Calculated properties

At the PBE+D3(BJ) level, 4H-SnS2 (P63mc) shows a volume per atom of 22.5 Å3/atom.
At the r2SCAN meta-GGA level, RbPb2AsBr2 (P-6m2) shows a conduction-band effective mass of 0.18 m0.
According to DFT (PBEsol), MnFe2 (P-3m1) has a formation energy per atom of 0.07 eV atom⁻¹.
At the PBE+D3(BJ) level, S substituting for Se in NbSeTe (P-3m1) (1 in 8) shows an average DOS within approximately ±0.4 eV of the Fermi level of 0.721 states/eV per atom.